- aqueous cleavage of the Si-O bond of Si(OH)3-OH by HF with H3PO4, extra explicit H2O: 3, etchant: 1 mol/L, preassociated, mechanism: associative: B3LYP-D4/C-PCM (remark: this method missed its lab check) Gibbs energy rise at 25 °C (between the two points that set ωB97M-V's barrier) 56.8 kJ/mol
- wet-chemical oxidation of the Si-H bond in SiF₃-H with an aqueous H₂O₂ solution, extra explicit H2O: 3, etchant: 1 mol/L, reaction type: multistep oxidation: B3LYP-D4/C-PCM (remark: this method missed its lab check) Gibbs energy rise at 25 °C (between the two points that set ωB97M-V's barrier) 55.7 kJ/mol
- wet-etch reaction in which aqueous OH⁻ breaks the Ge-Ge bond of germanium modeled as a GeF₃-GeH₃ cluster, 1 M etchant, 3 more waters treated explicitly, associative channel: B3LYP-D4/C-PCM (remark: this method missed its lab check; ωB97M-V's barriers for Ge and SiGe are far above those from measured etch rates) Gibbs energy rise at 25 °C (between the two points that set ωB97M-V's barrier) 160.2 kJ/mol
- the aqueous cleavage of the Ge-Si bond of Ge(OH)3-SiH3 (a cluster model of SiGe) by F⁻, 3 further explicit waters, etchant at 1 mol/L, associative path: B3LYP-D4/C-PCM (remark: this method missed its lab check; ωB97M-V's barriers for Ge and SiGe are far above those from measured etch rates) Gibbs energy rise at 25 °C (between the two points that set ωB97M-V's barrier) 166.4 kJ/mol
- the aqueous cleavage of the Si-O bond of Si(OH)-O at a bridgehead of the cage Si(OSiH2O)3SiH (a cluster model of SiO2) by acid hydrolysis with H3O⁺, 3 further explicit waters, etchant at 1 mol/L, associative path: B3LYP-D4/C-PCM (remark: this method missed its lab check; probably too high, as the hydronium must stay beside the bond) Gibbs energy rise at 25 °C (between the two points that set ωB97M-V's barrier) 98.7 kJ/mol
- aqueous cleavage of the Si-Si bond of SiH3-SiH3 (a cluster model of silicon) by water (helped by ethylenediamine), 1 M etchant, 3 more waters treated explicitly, associative channel: B3LYP-D4/C-PCM (remark: this method missed its lab check) Gibbs energy rise at 25 °C (between the two points that set ωB97M-V's barrier) 75.2 kJ/mol
- acid hydrolysis of the Ge–O bond in Ge(OH)₃-OSiH₃ (a cluster model of SiGe oxide) with aqueous H₃O⁺, 1 M etchant, 3 more waters treated explicitly, associative channel: B3LYP-D4/C-PCM (remark: this method missed its lab check; probably too high, as the hydronium must stay beside the bond) Gibbs energy rise at 25 °C (between the two points that set ωB97M-V's barrier) 58.9 kJ/mol
- aqueous cleavage of the Si-O bond of Si(CH3)2-O in the ring Si(CH3)2O(SiH2O)2 (a cluster model of a low-k organosilicate) by water, pure water, 3 explicit water molecules added, direct reaction, no adduct formed: B3LYP-D4/C-PCM (remark: this method missed its lab check) Gibbs energy rise at 25 °C (between the two points that set ωB97M-V's barrier) 125.5 kJ/mol
- breaking of the In-As bond in a cluster model of InAs, In(OH)₂(H₂O)-AsH₂, on reaction with HBr in the aqueous phase, 3 additional explicit water molecules, 1 M preassociated etchant, incoming ligand binds to the metal first: B3LYP-D4/C-PCM (remark: this method missed its lab check; the metal has fewer neighbors than in many solids, so may react far more easily than its film; the metal may hold too few waters; ωB97M-V's barriers on metals are below measured ones) Gibbs energy rise at 25 °C (between the two points that set ωB97M-V's barrier) 99.7 kJ/mol
- the aqueous cleavage of the Zn-O bond of Zn(OH)(H2O)2-OSn(OH)3 (a cluster model of an oxide of In, Ga, Zn or Sn, such as IGZO or ITO) by OH⁻, 3 further explicit waters, etchant at 1 mol/L, hydrolysis: B3LYP-D4/C-PCM (remark: this method missed its lab check; the metal has fewer neighbors than in many solids, so may react far more easily than its film; the metal may hold too few waters; ωB97M-V's barriers on metals are below measured ones; forms with a further bridge, which can be much lower, were left out) Gibbs energy rise at 25 °C (between the two points that set ωB97M-V's barrier) 61.2 kJ/mol
- aqueous cleavage of the Si-O bond of SiF3-OB(OH)3⁻ (a cluster model of borosilicate glass) by water (helped by H3PO4), 1 M etchant, 3 more waters treated explicitly, associative channel: B3LYP-D4/C-PCM (remark: this method missed its lab check) Gibbs energy rise at 25 °C (between the two points that set ωB97M-V's barrier) 30.4 kJ/mol
- aqueous-phase Si–N bond cleavage by H2O, assisted by H₃PO₄, at the Si(OH)₂-NH linkage of the ring Si(OH)₂NH(SiH₂NH)₃ (cluster model of silicon nitride), 1 M etchant, 3 more waters treated explicitly, associative channel: B3LYP-D4/C-PCM (remark: this method missed its lab check; ωB97M-V's Si-N barriers are far below those from measured etch rates) Gibbs energy rise at 25 °C (between the two points that set ωB97M-V's barrier) 47.6 kJ/mol
- attack of OH⁻ on Si(OH)₃-CH₂SiH₃ (a cluster representing SiC or SiCO) with Si–C cleavage in water, 1 M etchant, 3 more waters treated explicitly, associative channel: B3LYP-D4/C-PCM (remark: this method missed its lab check) Gibbs energy rise at 25 °C (between the two points that set ωB97M-V's barrier) 126.0 kJ/mol
- breaking of the Si-Ge bond in a cluster model of SiGe, SiH₃-GeH₃, on reaction with HF in the aqueous phase, 1 M etchant, 3 more waters treated explicitly, associative channel: B3LYP-D4/C-PCM (remark: this method missed its lab check; ωB97M-V's barriers for Ge and SiGe are far above those from measured etch rates) Gibbs energy rise at 25 °C (between the two points that set ωB97M-V's barrier) 100.1 kJ/mol
- F⁻-induced Si–O bond scission in Si(CH₃)(OH)₂–OSi(OH)₃ (low-k SiCOH cluster model) in aqueous solution, 1 M etchant, 3 more waters treated explicitly, associative channel: B3LYP-D4/C-PCM (remark: this method missed its lab check) Gibbs energy rise at 25 °C (between the two points that set ωB97M-V's barrier) 68.5 kJ/mol
- aqueous acid attack by H₃O⁺ on cluster-modeled ZrO₂ (Zr(OH)₃-OZr(OH)₃) with hydrolytic Zr-O bond rupture, hydrolytic pathway, 1 M etchant, 3 added explicit waters: B3LYP-D4/C-PCM (remark: this method missed its lab check; the metal has fewer neighbors than in many solids, so may react far more easily than its film; the metal may hold too few waters; ωB97M-V's barriers on metals are below measured ones; forms with a further bridge, which can be much lower, were left out) Gibbs energy rise at 25 °C (between the two points that set ωB97M-V's barrier) 54.2 kJ/mol
- reaction of the F⁻ anion with Si(NH₂)₃–N(CH₃)₂ (model compound for SiCN) that cleaves the Si–N linkage in water, 1 M etchant, 3 more waters treated explicitly, associative channel: B3LYP-D4/C-PCM (remark: this method missed its lab check; ωB97M-V's Si-N barriers are far below those from measured etch rates) Gibbs energy rise at 25 °C (between the two points that set ωB97M-V's barrier) 79.4 kJ/mol
- aqueous-phase breaking of the Si-Cl bond of SiH₃-Cl by the F⁻ ion, 1 M etchant, 3 more waters treated explicitly, associative channel: B3LYP-D4/C-PCM (remark: this method missed its lab check; rough, as its top isn't a saddle) Gibbs energy rise at 25 °C (between the two points that set ωB97M-V's barrier) 34.0 kJ/mol
- Y–O bond cleavage in Y(OH)F(H₂O)-OY(OH)₂(H₂O) (a cluster model of Y₂O₃) by H₂O₂ in aqueous solution with the reagent's O–O bond left intact, pathway with the entering group first bound to the metal, at 1 M etchant with 3 more explicit waters: B3LYP-D4/C-PCM (remark: this method missed its lab check; the metal has fewer neighbors than in many solids, so may react far more easily than its film; the metal may hold too few waters; ωB97M-V's barriers on metals are below measured ones; forms with a further bridge, which can be much lower, were left out) Gibbs energy rise at 25 °C (between the two points that set ωB97M-V's barrier) 33.2 kJ/mol
- the aqueous cleavage of the Si-O bond of Si(NHSiH3)2(OH)-OSiH3 (a cluster model of silicon oxynitride) by water (helped by H3PO4), 3 further explicit waters, etchant at 1 mol/L, associative path: B3LYP-D4/C-PCM (remark: this method missed its lab check) Gibbs energy rise at 25 °C (between the two points that set ωB97M-V's barrier) 65.8 kJ/mol
- the aqueous cleavage of the Si-N bond of Si(NH2)2(OH)-NHSiH3 (a cluster model of silicon nitride) by water (helped by NH3), 3 further explicit waters, etchant at 1 mol/L, associative path: B3LYP-D4/C-PCM (remark: this method missed its lab check; ωB97M-V's Si-N barriers are far below those from measured etch rates) Gibbs energy rise at 25 °C (between the two points that set ωB97M-V's barrier) 65.4 kJ/mol
- the aqueous oxidation of the Si-H bond of Si(GeH3)2F-H (a cluster model of SiGe) by peracetic acid, 3 further explicit waters, etchant at 1 mol/L, multistep oxidation: B3LYP-D4/C-PCM (remark: this method missed its lab check) Gibbs energy rise at 25 °C (between the two points that set ωB97M-V's barrier) 77.9 kJ/mol
- the aqueous cleavage of the Si-O bond of Si(OSiH3)F2-OSiH3 (a cluster model of SiO2) by OH⁻, 3 further explicit waters, etchant at 1 mol/L, associative path: B3LYP-D4/C-PCM (remark: this method missed its lab check) Gibbs energy rise at 25 °C (between the two points that set ωB97M-V's barrier) 58.9 kJ/mol
- Si(OH)-NH + HF₂⁻ reaction (aq, Si–N cleavage, corner site of the Si₄(NH)₆ cage model of silicon nitride, other corners bearing H), 3 additional explicit water molecules, 1 M etchant, direct pathway without adduct formation: B3LYP-D4/C-PCM (remark: this method missed its lab check; ωB97M-V's Si-N barriers are far below those from measured etch rates) Gibbs energy rise at 25 °C (between the two points that set ωB97M-V's barrier) 19.1 kJ/mol